DFT results

| crystal | space group | method | result |
|---|---|---|---|
| benitoite (BaTiSi$_3$O$_9$) | - | r²SCAN | mean linear thermal expansion coefficient at room temperature within the full quasi-harmonic approximation (r2SCAN) 3.5 ppm/°C; proportion of the positive part of the thermal expansion coefficient α at room temperature cancelled by phonons with Grüneisen parameter γ < 0, from the r2SCAN functional 15 % |
| hafnium tantalum carbide (HfTa$_3$C$_4$) | Pm-3m, cubic | r²SCAN | mean linear thermal expansion coefficient at room temperature within the full quasi-harmonic approximation (r2SCAN) 6.4 ppm/°C; proportion of the positive part of the thermal expansion coefficient α at room temperature cancelled by phonons with Grüneisen parameter γ < 0, from the r2SCAN functional 0.00 % |
| Co2TiSi | Fm-3m | r²SCAN | mean linear thermal expansion coefficient at room temperature within the full quasi-harmonic approximation (r2SCAN) 8.3 ppm/°C; proportion of the positive part of the thermal expansion coefficient α at room temperature cancelled by phonons with Grüneisen parameter γ < 0, from the r2SCAN functional 0.00 % |
| Na$_3$Si$_3$N$_5$ | P-1, triclinic | r²SCAN | mean linear thermal expansion coefficient at room temperature within the full quasi-harmonic approximation (r2SCAN) 7.2 ppm/°C; proportion of the positive part of the thermal expansion coefficient α at room temperature cancelled by phonons with Grüneisen parameter γ < 0, from the r2SCAN functional 0.00 % |
| ordered Hf$_{0.25}$Zr$_{0.75}$N | P-3m1, trigonal | r²SCAN | mean linear thermal expansion coefficient at room temperature within the full quasi-harmonic approximation (r2SCAN) 6.3 ppm/°C; proportion of the positive part of the thermal expansion coefficient α at room temperature cancelled by phonons with Grüneisen parameter γ < 0, from the r2SCAN functional 0.00 % |
| BaSi6N8 | Imm2 | r²SCAN | mean linear thermal expansion coefficient at room temperature within the full quasi-harmonic approximation (r2SCAN) 3.2 ppm/°C; proportion of the positive part of the thermal expansion coefficient α at room temperature cancelled by phonons with Grüneisen parameter γ < 0, from the r2SCAN functional 2 % |
| ScNiBC | P4/nmm | r²SCAN | mean linear thermal expansion coefficient at room temperature within the full quasi-harmonic approximation (r2SCAN) 7.6 ppm/°C; proportion of the positive part of the thermal expansion coefficient α at room temperature cancelled by phonons with Grüneisen parameter γ < 0, from the r2SCAN functional 0.00 % |
| wurtzite-derived Zn$_2$PN$_3$ | - | r2SCAN+rVV10 | mean linear thermal expansion coefficient at room temperature within the full quasi-harmonic approximation (r2SCAN) 4.9 ppm/°C; proportion of the positive part of the thermal expansion coefficient α at room temperature cancelled by phonons with Grüneisen parameter γ < 0, from the r2SCAN functional 0.00 %; (∂T/∂P)_S at room temperature (r2SCAN+vdW) 1.66 K/GPa |
| strontium zirconium oxide (Sr$_6$ZrO$_8$) | Fm-3m, cubic | r²SCAN | mean linear thermal expansion coefficient at room temperature within the full quasi-harmonic approximation (r2SCAN) 11.4 ppm/°C; proportion of the positive part of the thermal expansion coefficient α at room temperature cancelled by phonons with Grüneisen parameter γ < 0, from the r2SCAN functional 2 % |
| AgZn2AlTe4 | I-42m | r²SCAN | mean linear thermal expansion coefficient at room temperature within the full quasi-harmonic approximation (r2SCAN) 9.1 ppm/°C; proportion of the positive part of the thermal expansion coefficient α at room temperature cancelled by phonons with Grüneisen parameter γ < 0, from the r2SCAN functional 14 % |
| CdCN$_2$ | R-3m, rhombohedral | r²SCAN | mean linear thermal expansion coefficient at room temperature within the full quasi-harmonic approximation (r2SCAN) 10.9 ppm/°C; proportion of the positive part of the thermal expansion coefficient α at room temperature cancelled by phonons with Grüneisen parameter γ < 0, from the r2SCAN functional 4 % |
| Cu$_2$MgSiSe$_4$ | I-42m, tetragonal | r²SCAN | mean linear thermal expansion coefficient at room temperature within the full quasi-harmonic approximation (r2SCAN) 9.4 ppm/°C; proportion of the positive part of the thermal expansion coefficient α at room temperature cancelled by phonons with Grüneisen parameter γ < 0, from the r2SCAN functional 14 %; lowest linear thermal expansion coefficient in any direction at room temperature (r2SCAN) 8.3 ppm/°C; largest principal thermal expansion coefficient at room temperature calculated with r2SCAN 10.3 ppm/°C; thermal expansion coefficient along the axis of lowest expansion at room temperature calculated with r2SCAN 8.3 ppm/°C |
| scandium indium telluride (ScInTe$_3$) | R3m, rhombohedral | r2SCAN+rVV10 | mean linear thermal expansion coefficient at room temperature within the full quasi-harmonic approximation (r2SCAN) 11.2 ppm/°C; proportion of the positive part of the thermal expansion coefficient α at room temperature cancelled by phonons with Grüneisen parameter γ < 0, from the r2SCAN functional 1 %; lowest linear thermal expansion coefficient in any direction at room temperature (r2SCAN) 9.5 ppm/°C; largest principal thermal expansion coefficient at room temperature calculated with r2SCAN 12.2 ppm/°C; thermal expansion coefficient along the axis of lowest expansion at room temperature from dispersion-corrected r2SCAN 9.5 ppm/°C |
| Zn$_2$GeS$_4$ | I-42m, tetragonal | r2SCAN+rVV10 | mean linear thermal expansion coefficient at room temperature within the full quasi-harmonic approximation (r2SCAN) 8.7 ppm/°C; proportion of the positive part of the thermal expansion coefficient α at room temperature cancelled by phonons with Grüneisen parameter γ < 0, from the r2SCAN functional 1 %; lowest linear thermal expansion coefficient in any direction at room temperature (r2SCAN) 2.5 ppm/°C; largest principal thermal expansion coefficient at room temperature calculated with r2SCAN 11.5 ppm/°C |
| Mg3ZnSe4 | P-43m | r²SCAN | mean linear thermal expansion coefficient at room temperature within the full quasi-harmonic approximation (r2SCAN) 6.8 ppm/°C; proportion of the positive part of the thermal expansion coefficient α at room temperature cancelled by phonons with Grüneisen parameter γ < 0, from the r2SCAN functional 28 %; thermoelastic relaxation strength Δ$_{TE}$ (r²SCAN, T = 300 K) 4.01 parts per thousand |
| zirconium aluminum carbide (ZrAl$_4$C$_4$) | P-3m1, trigonal | r²SCAN | mean linear thermal expansion coefficient at room temperature within the full quasi-harmonic approximation (r2SCAN) 6.3 ppm/°C; proportion of the positive part of the thermal expansion coefficient α at room temperature cancelled by phonons with Grüneisen parameter γ < 0, from the r2SCAN functional 0.00 % |
| D023-ZrGa$_3$ | - | r²SCAN | mean linear thermal expansion coefficient at room temperature within the full quasi-harmonic approximation (r2SCAN) 14.7 ppm/°C; proportion of the positive part of the thermal expansion coefficient α at room temperature cancelled by phonons with Grüneisen parameter γ < 0, from the r2SCAN functional 0.00 % |
| zirconium aluminum carbide (Zr$_2$Al$_4$C$_5$) | R-3m, rhombohedral | r²SCAN | mean linear thermal expansion coefficient at room temperature within the full quasi-harmonic approximation (r2SCAN) 6.1 ppm/°C; proportion of the positive part of the thermal expansion coefficient α at room temperature cancelled by phonons with Grüneisen parameter γ < 0, from the r2SCAN functional 0.00 % |
| intermetallic NiSn | P6$_3$/mmc, hexagonal | r²SCAN | mean linear thermal expansion coefficient at room temperature within the full quasi-harmonic approximation (r2SCAN) 12.2 ppm/°C; proportion of the positive part of the thermal expansion coefficient α at room temperature cancelled by phonons with Grüneisen parameter γ < 0, from the r2SCAN functional 0.00 % |